First-principles data

α-cristobalite SiO2(101) with 4.9 single silanols per nm², reaction O-W(NtBu)2(NMe2)* + H2S → O-W(NtBu)2(SH)* + HNMe2 (co-reactant's ligand exchange; following O-H* + W(NtBu)2(NMe2)2 → O-W(NtBu)2(NMe2)* + HNMe2; the grafted W is bonded to one O of the surface), 1.63 nm² cell by r2SCAN+rVV10 (remark: charges from the smooth valence density) => Bader atomic charge on the reacting W centre at the saddle point 2.50 e, Bader atomic charge on the reacting N centre at the saddle point -1.25 e, Bader atomic charge on the reacting S centre at the saddle point -0.25 e, Bader atomic charge on the reacting H centre at the saddle point 0.27 e
bare W-terminated WC(0001), etch step CF4(g) → CF3 (on 3 W) + F (on 1 W) (CF4 breaking its C-F bond), 0.88 nm² surface cell by r2SCAN+rVV10 => QTAIM charge of the reacting W atom in the transition state 1.08 e, QTAIM charge of the reacting C atom in the transition state 2.21 e, QTAIM charge of the reacting F atom in the transition state -0.67 e